{"formula": "Ga_As defect near the interface between Al2O3 and As-terminated GaAs(001)", "case": "6.5 Å into the GaAs from interface 2, the lower As-terminated (001) face of GaAs against Al2O3, at a site bonded to 4 Ga", "xc": "r²SCAN", "remark": "one site in one model; shallow levels aren't counted", "most stable defect charge state with the Fermi energy at the valence-band maximum of GaAs [e]": 0.00, "equilibrium charge state with EF at the conduction band edge of GaAs [e]": -2}